Calculated properties

β-silicon nitride, P_Si–P_Si, charge -1, spin 1/2, about C1 symmetry, nucleus: N with 2 Si at 1.73 Å and 1 P at 1.76 Å, 1.76 Å from the atom with the most spin | DD-PBE0 on HSE06 geometries (remark: this charge is never the stable one) | isotropic ¹⁴N hyperfine coupling a 0.91 MHz | axial ¹⁴N hyperfine coupling b (A∥ = a + 2b) 2.55 MHz | quadrupole coupling eQVzz/h of ¹⁴N -2.90 MHz | net spin on the atom (in its Voronoi cell) 0.056 electrons